## BaNi2As2 in I4/mmm, in the BaMo2As2 lattice
DFT (r2SCAN) results
DOS within ~0.2 eV of E_F: 0.912 states/eV per atom

## ordered Si2.5Ge0.5C2 in Imm2
TPSS results
DOS within ~0.2 eV of E_F: 0.079 states/eV per atom

## NbAl2 in Fm-3m
DFT-PBE results
DOS within ~0.2 eV of E_F: 1.106 states/eV per atom

## CdSnS3 in R3m
DFT (LDA) results
DOS within ~0.2 eV of E_F: 0.250 states/eV per atom

## ordered Hf0.5Zr0.5 in P-6m2, under 1.5 GPa
DFT (r2SCAN) results
DOS within ~0.2 eV of E_F: 0.750 states/eV per atom
mean carrier speed at the Fermi energy: 3.715 10⁵ m/s

## CsCuCl3 in P63/mmc
DFT-PBEsol results
DOS within ~0.2 eV of E_F: 1.086 states/eV per atom

## MnCoAs in P4/nmm, under biaxial strain of +1% in the (001) plane
DFT-PBEsol results
remark: doubtful
DOS within ~0.2 eV of E_F: 0.346 states/eV per atom
spin polarization near the Fermi level: -17.55 %

## fcc Au
DFT-PBEsol results
DOS within ~0.2 eV of E_F: 0.284 states/eV per atom
mean carrier speed at the Fermi energy: 13.35 10⁵ m/s
G_Hill: 23.89 GPa
polycrystalline Young's modulus (Hill): 68.59 GPa
C11: 194.3 GPa
C12: 167.8 GPa
experiment: shear modulus = 28.5 GPa (polycrystal, hard drawn), Young's modulus = 79 GPa (fcc, 293 K, annealed), C11 = 186 GPa (single crystal, 298 K, adiabatic), C12 = 157 GPa (single crystal, 298 K, adiabatic)